We ran r2SCAN meta-GGA on V2Ge2C in P63/mmc and found that its net spin moment is 0.00 Bohr magnetons per atom.

We ran r2SCAN meta-GGA on MgScAlSe4 in Pnma and found that its net spin moment is 0.00 Bohr magnetons per atom.